Simulation summary

reaction TaI2* + H* → TaI* + HI* on Al-terminated Al3Ta(110) by harmonic transition-state theory on r2SCAN+rVV10//rev-vdW-DF2 (remark: the same calculation in rev-vdW-DF2 missed its lab check on barriers; no saddle, and the path may rise further) → log10 of the forward rate constant in s⁻¹ (200 °C, per site at unit coverages) -8.7, log10 of the forward rate constant in s⁻¹ (300 °C, per site at unit coverages) -4.9, log10 of the forward rate constant in s⁻¹ (400 °C, per site at unit coverages) -2.2, log10 of the backward rate constant in s⁻¹ (300 °C, per site at unit coverages) 12.2
Langmuir–Hinshelwood step MoCl5* + B* → MoCl4* + BCl* on the (110) surface of Mo precovered with 23.2 B per nm², 1.12 nm² cell by harmonic transition-state theory on RPBE//rev-vdW-DF2 (remark: the barrier may be too low, as DFT didn't follow the whole path; DFT didn't follow the whole path) → log10 of the forward rate constant in s⁻¹ (200 °C, per site at unit coverages) 6.4, log10 of the forward rate constant in s⁻¹ (300 °C, per site at unit coverages) 7.5, log10 of the forward rate constant in s⁻¹ (400 °C, per site at unit coverages) 8.2
*Ta(NH)Cl2 + *H → *Ta(NH)Cl + *HCl step over N-terminated ε-phase TaN(10-11) by harmonic transition-state theory on r2SCAN+rVV10//rev-vdW-DF2 (remark: the same calculation in rev-vdW-DF2 missed its lab check on barriers; a lower path, on which other bonds change too, may exist; the barrier may be far too high, as the path may not begin at the reactant's lowest pose; the saddle is mainly another motion than the bond's breaking; a reactant or product has no intact minimum) → log10 of the forward rate constant in s⁻¹ (200 °C, per site at unit coverages) -27.3, log10 of the forward rate constant in s⁻¹ (300 °C, per site at unit coverages) -20.0, log10 of the forward rate constant in s⁻¹ (400 °C, per site at unit coverages) -14.8
Ir(acac)2 → Ir(CH3C(O)CC(CH3)O)(acac) + H (all species adsorbed on Ir(211)), acac: acetylacetonate by harmonic transition-state theory on rev-vdW-DF2 (remark: this method missed its lab check on barriers) → log10 of the forward rate constant in s⁻¹ (200 °C) 6.8, log10 of the forward rate constant in s⁻¹ (300 °C) 8.0, log10 of the forward rate constant in s⁻¹ (400 °C) 8.9, log10 of the backward rate constant in s⁻¹ (300 °C, per site at unit coverages) 1.0
step in which adsorbed CH3CNCH3 and adsorbed O react to give adsorbed CH3NCCH2 and adsorbed OH on Cu(111) by harmonic transition-state theory on r2SCAN+rVV10//rev-vdW-DF2 (remark: the same calculation in rev-vdW-DF2 missed its lab check on barriers) → log10 of the forward rate constant in s⁻¹ (200 °C, per site at unit coverages) 5.8, log10 of the forward rate constant in s⁻¹ (300 °C, per site at unit coverages) 6.8, log10 of the forward rate constant in s⁻¹ (400 °C, per site at unit coverages) 7.5, log10 of the backward rate constant in s⁻¹ (300 °C, per site at unit coverages) 8.4
elementary step SiF2I* + * → SiFI* + F* on CoSi2(111) with Si termination by harmonic transition-state theory on RPBE//rev-vdW-DF2 → log10 of the forward rate constant in s⁻¹ (200 °C) 7.1, log10 of the forward rate constant in s⁻¹ (300 °C) 8.0, log10 of the forward rate constant in s⁻¹ (400 °C) 8.7, log10 of the backward rate constant in s⁻¹ (300 °C, per site at unit coverages) 10.6
β-Mo2N(001) surface reaction NH2(ad) + O(ad) → NH(ad) + OH(ad) (Mo/N termination) by harmonic transition-state theory on optB88-vdW//rev-vdW-DF2 (remark: the same calculation in rev-vdW-DF2 missed its lab check on barriers) → log10 of the forward rate constant in s⁻¹ (200 °C, per site at unit coverages) 2.4, log10 of the forward rate constant in s⁻¹ (300 °C, per site at unit coverages) 4.2, log10 of the forward rate constant in s⁻¹ (400 °C, per site at unit coverages) 5.5, log10 of the backward rate constant in s⁻¹ (300 °C, per site at unit coverages) 4.9
AlH2* → AlH* + H* on Al/Sc-terminated Al3Sc(111) by harmonic transition-state theory on optB88-vdW//rev-vdW-DF2 (remark: the same calculation in rev-vdW-DF2 missed its lab check on barriers) → log10 of the forward rate constant in s⁻¹ (200 °C) 8.1, log10 of the forward rate constant in s⁻¹ (300 °C) 9.0, log10 of the forward rate constant in s⁻¹ (400 °C) 9.6, log10 of the backward rate constant in s⁻¹ (300 °C, per site at unit coverages) 8.4
Ti(NH2)F3* → TiF3* + NH2* on N/Ti-terminated TiN(100) by harmonic transition-state theory on RPBE//rev-vdW-DF2 → log10 of the forward rate constant in s⁻¹ (200 °C) -4.7, log10 of the forward rate constant in s⁻¹ (300 °C) -1.4, log10 of the forward rate constant in s⁻¹ (400 °C) 0.9, log10 of the backward rate constant in s⁻¹ (300 °C, per site at unit coverages) 10.3
reaction Ru(acac)2(CO)* → Ru(acac)2* + CO* on Ru/Si-terminated CsCl-type RuSi(110), acac: acetylacetonate by harmonic transition-state theory on rev-vdW-DF2 (remark: this method missed its lab check on barriers) → log10 of the forward rate constant in s⁻¹ (200 °C) 2.4, log10 of the forward rate constant in s⁻¹ (300 °C) 4.4, log10 of the forward rate constant in s⁻¹ (400 °C) 5.7, log10 of the backward rate constant in s⁻¹ (300 °C, per site at unit coverages) 1.9
reaction RhCp(CO)* → Rh(Cp)* + CO* on Si-terminated MnP-type RhSi(011) (axes b < a < c) by harmonic transition-state theory on optB88-vdW//rev-vdW-DF2 (remark: the same calculation in rev-vdW-DF2 missed its lab check on barriers) → log10 of the forward rate constant in s⁻¹ (200 °C) 12.4, log10 of the forward rate constant in s⁻¹ (300 °C) 12.4, log10 of the forward rate constant in s⁻¹ (400 °C) 12.5, log10 of the backward rate constant in s⁻¹ (300 °C, per site at unit coverages) 11.4
dissociation of adsorbed SiOH into adsorbed OH and Si on W(110) by harmonic transition-state theory on RPBE//rev-vdW-DF2 → log10 of the forward rate constant in s⁻¹ (200 °C) 1.8, log10 of the forward rate constant in s⁻¹ (300 °C) 3.6, log10 of the forward rate constant in s⁻¹ (400 °C) 4.9, log10 of the backward rate constant in s⁻¹ (300 °C, per site at unit coverages) 6.1
reaction Ru(acac)3* → Ru(CH3C(O)CHC(CH2)O)(acac)2* + H* on Ru(0001) precovered with 5.0 H per nm², 1.59 nm² cell, acac: acetylacetonate by harmonic transition-state theory on r2SCAN+rVV10//rev-vdW-DF2 (remark: the same calculation in rev-vdW-DF2 missed its lab check on clean surfaces' barriers; the search may have missed a lower arrangement of the layer; may be too fast, as any rise to the separated fragments isn't counted) → log10 of the forward rate constant in s⁻¹ (200 °C) 12.8, log10 of the forward rate constant in s⁻¹ (300 °C) 12.7, log10 of the forward rate constant in s⁻¹ (400 °C) 12.7
reaction Ti(CH3CH(CH3)O)2* → Ti(CH3CH(CH3)O)(CH3C(CH3)O)* + H* on Si-terminated C54-TiSi2(111) by harmonic transition-state theory on RPBE//rev-vdW-DF2 (remark: the barrier may be too low, as DFT didn't follow the whole path) → log10 of the forward rate constant in s⁻¹ (200 °C) 1.3, log10 of the forward rate constant in s⁻¹ (300 °C) 3.4, log10 of the forward rate constant in s⁻¹ (400 °C) 5.0, log10 of the backward rate constant in s⁻¹ (300 °C, per site at unit coverages) 6.2
reaction Hdmap* → dmap* + H* on Al/Ni-terminated NiAl(110), Hdmap: 1-dimethylamino-2-propanol, dmap: 1-dimethylamino-2-propoxide by harmonic transition-state theory on rev-vdW-DF2 (remark: this method missed its lab check on barriers) → log10 of the forward rate constant in s⁻¹ (200 °C) 10.1, log10 of the forward rate constant in s⁻¹ (300 °C) 10.4, log10 of the forward rate constant in s⁻¹ (400 °C) 10.7, log10 of the backward rate constant in s⁻¹ (300 °C, per site at unit coverages) 3.9, log10 of the reaction probability per collision from the gas (300 °C) 0.0
elementary step CHNH* + * → HCN* + H* on Al3Ti(110) with Al termination by harmonic transition-state theory on r2SCAN+rVV10//rev-vdW-DF2 (remark: the same calculation in rev-vdW-DF2 missed its lab check on barriers) → log10 of the forward rate constant in s⁻¹ (200 °C) 3.5, log10 of the forward rate constant in s⁻¹ (300 °C) 5.3, log10 of the forward rate constant in s⁻¹ (400 °C) 6.5, log10 of the backward rate constant in s⁻¹ (300 °C, per site at unit coverages) 4.0
decomposition of adsorbed cyclo[CH(SiH)CHCHCHCH] to adsorbed cyclo[CH(Si)CHCHCHCH] and adsorbed H on Si-terminated tetragonal MoSi2(112) by harmonic transition-state theory on r2SCAN+rVV10//rev-vdW-DF2 (remark: the same calculation in rev-vdW-DF2 missed its lab check on barriers; the surface itself rearranges; the barrier may be too low, as DFT didn't follow the whole path) → log10 of the forward rate constant in s⁻¹ (200 °C) 6.2, log10 of the forward rate constant in s⁻¹ (300 °C) 7.6, log10 of the forward rate constant in s⁻¹ (400 °C) 8.6, log10 of the backward rate constant in s⁻¹ (300 °C, per site at unit coverages) 5.1
AlH2(CH2CHCH2)* → AlH2* + CH2CHCH2* on Al/Ir-terminated IrAl(110) by harmonic transition-state theory on r2SCAN+rVV10//rev-vdW-DF2 (remark: the same calculation in rev-vdW-DF2 missed its lab check on barriers; a bond is so stretched that an adsorbate may be little more than its pieces; the barrier may be far too high, as the path may not begin at the reactant's lowest pose; an earlier saddle may be higher) → log10 of the forward rate constant in s⁻¹ (200 °C) -4.9, log10 of the forward rate constant in s⁻¹ (300 °C) -2.2, log10 of the forward rate constant in s⁻¹ (400 °C) -0.2, log10 of the backward rate constant in s⁻¹ (300 °C, per site at unit coverages) -4.3
acac* + HCOOH* → Hacac* + HCOO* on Ni(111), Hacac: acetylacetone (enol), acac: acetylacetonate by harmonic transition-state theory on optB88-vdW//rev-vdW-DF2 (remark: the same calculation in rev-vdW-DF2 missed its lab check on barriers) → log10 of the forward rate constant in s⁻¹ (200 °C, per site at unit coverages) 12.9, log10 of the forward rate constant in s⁻¹ (300 °C, per site at unit coverages) 12.8, log10 of the forward rate constant in s⁻¹ (400 °C, per site at unit coverages) 12.7, log10 of the backward rate constant in s⁻¹ (300 °C, per site at unit coverages) 10.8
elementary step Ti(C2H5)Br3* + H* ⟶ TiBr3* + C2H6* on Al-terminated γ-phase TiAl(110) by harmonic transition-state theory on RPBE//rev-vdW-DF2 (remark: a much lower path may exist) → log10 of the forward rate constant in s⁻¹ (200 °C, per site at unit coverages) 1.8, log10 of the forward rate constant in s⁻¹ (300 °C, per site at unit coverages) 3.9, log10 of the forward rate constant in s⁻¹ (400 °C, per site at unit coverages) 5.3
the reaction Mo(CO)* → Mo* + CO* on Si-terminated Mo3Si(110) by harmonic transition-state theory on optB88-vdW//rev-vdW-DF2 (remark: the same calculation in rev-vdW-DF2 missed its lab check on barriers; an earlier saddle may be higher) → log10 of the forward rate constant in s⁻¹ (200 °C) 7.9, log10 of the forward rate constant in s⁻¹ (300 °C) 8.6, log10 of the forward rate constant in s⁻¹ (400 °C) 9.1, log10 of the backward rate constant in s⁻¹ (300 °C, per site at unit coverages) 9.9
reaction Al(CH3CH(CH2)CH3)(dmap)* → Al(dmap)* + CH3CH(CH2)CH3* on Al-terminated θ-CuAl2(001), dmap: 1-dimethylamino-2-propoxide by harmonic transition-state theory on optB88-vdW//rev-vdW-DF2 (remark: the same calculation in rev-vdW-DF2 missed its lab check on barriers) → log10 of the forward rate constant in s⁻¹ (200 °C) 5.2, log10 of the forward rate constant in s⁻¹ (300 °C) 6.5, log10 of the forward rate constant in s⁻¹ (400 °C) 7.4, log10 of the backward rate constant in s⁻¹ (300 °C, per site at unit coverages) 9.1
reaction AlH3(N(CH3)3)* → AlH3* + N(CH3)3* on Al-terminated RuAl(100) precovered with 1.9 tmm per nm², 1.07 nm² cell, tmm: trimethylenemethane by harmonic transition-state theory on r2SCAN+rVV10//rev-vdW-DF2 (remark: the same calculation in rev-vdW-DF2 missed its lab check on clean surfaces' barriers; no saddle was found on the path; may be too fast, as any rise to the separated fragments isn't counted) → log10 of the forward rate constant in s⁻¹ (200 °C) 3.9, log10 of the forward rate constant in s⁻¹ (300 °C) 5.9, log10 of the forward rate constant in s⁻¹ (400 °C) 7.3, log10 of the reaction probability per collision from the gas (300 °C, if the layer doesn't block it) 0.0
the reaction Hf(CH3NCH2)(N(CH3)2)* → Hf(N(CH3)2)* + CH3NCH2* on Hf/N-terminated HfN(100) by harmonic transition-state theory on rev-vdW-DF2 (remark: this method missed its lab check on barriers; the program warned about an electronic state; the saddle has no imaginary mode on a rigid slab) → log10 of the forward rate constant in s⁻¹ (200 °C) -6.1, log10 of the forward rate constant in s⁻¹ (300 °C) -2.9, log10 of the forward rate constant in s⁻¹ (400 °C) -0.6, log10 of the backward rate constant in s⁻¹ (300 °C, per site at unit coverages) 8.8
reaction AlH(Me-amd)* → Al(Me-amd)* + H* on Co(0001), Me-amd: N,N'-dimethylacetamidinate by harmonic transition-state theory on RPBE//rev-vdW-DF2 → log10 of the forward rate constant in s⁻¹ (200 °C) 0.1, log10 of the forward rate constant in s⁻¹ (300 °C) 2.1, log10 of the forward rate constant in s⁻¹ (400 °C) 3.5, log10 of the backward rate constant in s⁻¹ (300 °C, per site at unit coverages) 1.0
the reaction Ta(CH3)Cl* → Ta(CH3)* + Cl* on Si-terminated TaSi2(10-12) by harmonic transition-state theory on RPBE//rev-vdW-DF2 → log10 of the forward rate constant in s⁻¹ (200 °C) 7.1, log10 of the forward rate constant in s⁻¹ (300 °C) 8.3, log10 of the forward rate constant in s⁻¹ (400 °C) 9.1, log10 of the backward rate constant in s⁻¹ (300 °C, per site at unit coverages) 9.7
bond scission in SiBr3* yielding SiBr2* + Br* on Si-terminated TiSi(210) (axes chosen so that b < c < a) by harmonic transition-state theory on r2SCAN+rVV10//rev-vdW-DF2 (remark: the same calculation in rev-vdW-DF2 missed its lab check on barriers) → log10 of the forward rate constant in s⁻¹ (200 °C) 11.5, log10 of the forward rate constant in s⁻¹ (300 °C) 11.7, log10 of the forward rate constant in s⁻¹ (400 °C) 11.9, log10 of the backward rate constant in s⁻¹ (300 °C, per site at unit coverages) 10.0
elementary step *SiF → *F + *Si on Rh(111) by harmonic transition-state theory on optB88-vdW//rev-vdW-DF2 (remark: the same calculation in rev-vdW-DF2 missed its lab check on barriers) → log10 of the forward rate constant in s⁻¹ (200 °C) -7.0, log10 of the forward rate constant in s⁻¹ (300 °C) -3.5, log10 of the forward rate constant in s⁻¹ (400 °C) -1.1, log10 of the backward rate constant in s⁻¹ (300 °C, per site at unit coverages) 11.5
the reaction CH3NH2* → CH2NH2* + H* on Si-terminated NbSi2(10-12) by harmonic transition-state theory on r2SCAN+rVV10//rev-vdW-DF2 (remark: the same calculation in rev-vdW-DF2 missed its lab check on barriers; the surface itself rearranges) → log10 of the forward rate constant in s⁻¹ (200 °C) -2.0, log10 of the forward rate constant in s⁻¹ (300 °C) 0.5, log10 of the forward rate constant in s⁻¹ (400 °C) 2.2
the reaction SiClF* → SiF* + Cl* on Ni/Si-terminated NiSi(111) by harmonic transition-state theory on RPBE//rev-vdW-DF2 (remark: no saddle, as the path falls straight to the products) → log10 of the forward rate constant in s⁻¹ (200 °C) 7.9, log10 of the forward rate constant in s⁻¹ (300 °C) 8.7, log10 of the forward rate constant in s⁻¹ (400 °C) 9.2, log10 of the backward rate constant in s⁻¹ (300 °C, per site at unit coverages) 2.7
loss of chlorine to the surface, cyclo[C(CH2CH3)(SiCl)CHCHCHCH]* → cyclo[C(CH2CH3)(Si)CHCHCHCH]* + Cl*, on Ni-terminated δ-Ni2Si(100) (axes b < a < c) by harmonic transition-state theory on optB88-vdW//rev-vdW-DF2 (remark: the same calculation in rev-vdW-DF2 missed its lab check on barriers) → log10 of the forward rate constant in s⁻¹ (200 °C) 8.3, log10 of the forward rate constant in s⁻¹ (300 °C) 9.1, log10 of the forward rate constant in s⁻¹ (400 °C) 9.7, log10 of the backward rate constant in s⁻¹ (300 °C, per site at unit coverages) 5.5
CH2CCH_ad → CHCCH_ad + H_ad on PtSi (011) (Si-terminated, axes b < a < c) by harmonic transition-state theory on r2SCAN+rVV10//rev-vdW-DF2 (remark: the same calculation in rev-vdW-DF2 missed its lab check on barriers) → log10 of the forward rate constant in s⁻¹ (200 °C) 3.5, log10 of the forward rate constant in s⁻¹ (300 °C) 5.2, log10 of the forward rate constant in s⁻¹ (400 °C) 6.4, log10 of the backward rate constant in s⁻¹ (300 °C, per site at unit coverages) -1.1